PdV$_{5}$ (Cmmm), at 3 GPa by MS-PBEl → density of electronic states g(E) within roughly 0.2 eV on either side of the Fermi level 0.907 states/eV per atom
AlTi$_{2}$C (R-3m) by HSE → density of electronic states g(E) within roughly 0.2 eV on either side of the Fermi level 0.238 states/eV per atom, mean Fermi speed 5.701 10⁵ m/s
Al$_{4}$CuPdCa$_{2}$ (Amm2) by HSE → density of electronic states g(E) within roughly 0.2 eV on either side of the Fermi level 0.315 states/eV per atom
LiSrSi (P6$_{3}$/mmc) by r2SCAN+SOC (remark: doubtful) → density of electronic states g(E) within roughly 0.2 eV on either side of the Fermi level 1.095 states/eV per atom
AlB2-type ScB$_{2}$, +1.5% uniaxial strain along [0001] by HSE → density of electronic states g(E) within roughly 0.2 eV on either side of the Fermi level 0.228 states/eV per atom, mean Fermi speed 7.329 10⁵ m/s, strain energy 2.778 meV/atom, tension-positive uniaxial stress 5.870 GPa
orthorhombic PtSi (Pnma) by OFR2 → density of electronic states g(E) within roughly 0.2 eV on either side of the Fermi level 0.227 states/eV per atom
Zr$_{4}$Pt$_{3}$HfN$_{2}$ (Fmmm) by r2SCAN+SOC → density of electronic states g(E) within roughly 0.2 eV on either side of the Fermi level 0.775 states/eV per atom
MoPt3 (Pmmn) by HSE → density of electronic states g(E) within roughly 0.2 eV on either side of the Fermi level 0.535 states/eV per atom
La2Ni3Sn (P-6m2), on the lattice of La2Ni3Ge by LDA → density of electronic states g(E) within roughly 0.2 eV on either side of the Fermi level 0.715 states/eV per atom
rock-salt InP, -2.25% uniaxial strain along [111], other dimensions held by HSE → density of electronic states g(E) within roughly 0.2 eV on either side of the Fermi level 0.425 states/eV per atom, mean Fermi speed 7.750 10⁵ m/s, strain energy 4.214 meV/atom, tension-positive uniaxial stress -3.106 GPa
FeIr2Cd3 (P4/mmm), on the lattice of FeIr2Al3 by BLYP → density of electronic states g(E) within roughly 0.2 eV on either side of the Fermi level 0.568 states/eV per atom, spin polarization P close to the Fermi level -53.19 %, maximum local spin moment 2.223 μ_B
Si$_{3}$C$_{2}$ (Cm), +0.8% biaxial strain in the (001) plane by LDA → density of electronic states g(E) within roughly 0.2 eV on either side of the Fermi level 0.152 states/eV per atom